[EAM (force field)] Co₂Pt₂Cu (Imm2) (remark: without LO-TO splitting): highest zone-center phonon frequency = 264 cm-1
[MACE-MPA-0 (machine-learned potential)] SrY₃In₄ (P4/mmm), neutral vacant In site, 32-atom host supercell, chemical potentials taken from the elemental phases: formation energy = 1.45 eV
[AM05] Y2LuScS6 (C2/m) (remark: doubtful: it includes the strain energy of another functional's geometry): formation energy = -2.09 eV/atom
[r²SCAN] gallium orthovanadate (Cmcm), Sn substituting for Ga, 1 out of 6: net spin moment of the cell = 1 μB, largest spin moment on one atom = 0.213 μB
[r²SCAN] Pt₄Ag (C2/m): shortest distance between two atoms = 2.759 Å
[PBEsol] CsLi₂H₆N₃ (Cmcm), P substituting for N (5-fold site), 1 out of 12: computed widest gap near the Fermi level = 2.232 eV, computed gap between filled and empty levels = 2.232 eV
[HSE06] Ca₂ZnGa₆ (110) (C2/m), 10.1 Å thick film: density of states within about 0.2 eV of the Fermi level = 0.290 states/eV per atom
[HSE06] Hf2Se3 (P21/m), (010) surface, 7.3 Å film: density of states within about 0.2 eV of the Fermi level = 0.248 states/eV per atom
[LDA] LaYLu₂O₆ (Pmn2₁) (remark: doubtful: it includes the strain energy of another functional's geometry): energy of mixing from LaLuO3 and YLuO3 in the Pnma structure = 4.162 meV/atom
[optB88-vdW] IrPt4Pd3 (C2/m), neutral Pd-on-Ir antisite, 32-atom cell: density of states within about 0.4 eV of the Fermi level = 1.505 states/eV per atom
[PET-OMAD-S (machine-learned potential)] ScV₄Ru₅ (P4/mmm): volume = 13.7 Å³/atom
[PBEsol] double perovskite Cs₂NaSbCl₆ (Fm3̄m), neutral Li interstitial defect, 30-atom host supercell, chemical potentials taken from the elemental phases: formation energy = -0.45 eV
[r²SCAN] La₃NiIn₅ (P31m), Tl substituting for In (9-fold site), 1 out of 15: lattice constant a = 7.706 Å, lattice constant c = 4.652 Å, mean distance from the doped site to its 9 nearest neighbours = 3.245 Å, change in volume per atom = 0.208 %
[LDA] Ca₂Nb₂SnGe (Cmcm) (remark: doubtful: it includes the strain energy of another functional's geometry): formation energy = -0.39 eV/atom
[mBEEF] TaCo₄Al₅ (P4/mmm) (remark: doubtful: it includes the strain energy of another functional's geometry): formation energy = -0.61 eV/atom
[HISS] GeSi₃C₃Sn (010) (Amm2), 17.2 Å thick film: work function = 5.11 eV